{"formula": "cubic Nb6RhAu", "sg": "Pm-3, no. 200", "case": "Pt on the Au site, 1-in-4 replacement", "xc": "vdW-DF2", "remark": "doubtful: it includes the strain energy of another functional's geometry", "substitution energy [eV]": -1.30}
{"formula": "rhombohedral TiMo2Si2C5", "sg": "R3m, no. 160", "case": "In on the Ti site, 1-in-4 replacement", "xc": "PET-MAD-S 1.6 (machine-learned potential)", "substitution energy [eV]": 3.37}
{"formula": "orthorhombic MgCd3Sn2O8", "sg": "Imm2, no. 44", "case": "In on the Sn site, 1-in-4 replacement", "xc": "LDA", "remark": "doubtful: it includes the strain energy of another functional's geometry", "substitution energy [eV]": 1.54}
{"formula": "akimotoite (MgSiO3)", "case": "Be on the Si site, 1-in-14 replacement", "xc": "PBEsol", "substitution energy [eV]": 6.08}
{"formula": "Ge11Si5", "sg": "Cm", "case": "P substituting for Ge (site 8 of 11), 1 in 33", "xc": "PBEsol", "remark": "doubtful", "substitution energy [eV]": 0.40}
{"formula": "Al2C", "sg": "P63/mmc", "case": "Pb substituting for Al, 1 in 36", "xc": "PBEsol", "substitution energy [eV]": 2.86}
{"formula": "cubic La3GaO", "sg": "Pm-3m, no. 221", "case": "Cl on the O site, 1-in-8 replacement", "xc": "HSE06", "remark": "doubtful: it includes the strain energy of another functional's geometry", "substitution energy [eV]": 4.12}
{"formula": "tetragonal Ca5Ge3", "sg": "I4/mcm, no. 140", "case": "Pb on the Ge site (8-fold site), 1-in-12 replacement", "xc": "r2SCAN", "substitution energy [eV]": -0.31}